Formula; Space group; Method; Result
ZrNiRhPt; Pmmm, no. 47; DFT (r2SCAN); "elastic stiffness constant C11 338 GPa; elastic stiffness constant C12 167 GPa; elastic stiffness constant C13 168 GPa; elastic stiffness constant C22 315 GPa; elastic stiffness constant C23 151 GPa; elastic stiffness constant C33 328 GPa"
NbRuPt2; P4/mmm; DFT (r2SCAN); "CIE 1976 lightness 84; color coordinate a* 0.00; CIE 1976 b* coordinate 1; CIE 1976 a,b chroma 1"
C4H6N14Ni; P-1, no. 2; r2SCAN+rVV10; "H 1s PDOS per atom integrated over occupied states 0.6; occupied H 1s band center relative to the valence band maximum -7.02 eV"
Eu3Rh8B6; Fmmm, no. 69; DFT (r2SCAN); "shear modulus G 96.7 GPa; elastic modulus (E) 247 GPa; Poisson ratio 0.28; crystal density 9.58 g/cm^3; bulk modulus (K) 183 GPa; universal anisotropy index A^U 0.09"
Na3NpPu2Se6; C2/m, no. 12; r2SCAN+rVV10; magnetisation μ0M 0.51 T
Tl2MgHgCl6; P21/c; r2SCAN+rVV10; "energy above the hull (EAH) 35 meV per atom; cohesive energy Ec 2.91 eV per atom; crystal density 5.47 g/cm^3; formation energy with SOC -1.360 eV per atom"
TiMo; Pmmn; DFT (r2SCAN); "unscreened free-electron (Drude) plasma energy 4.79 eV; lowest bare plasma energy over all polarisations 2.87 eV; lowest plasmon energy 10.28 eV; localized surface plasmon resonance quality factor −ε1/ε2 at 633 nm 0.09; solar absorptivity of the opaque material 36 %; T_vis of a 10 nm film 16 %"
Pd2AsO6; P4_2/mnm, no. 136; DFT (r2SCAN); mean atomic volume 10.4 Å³/atom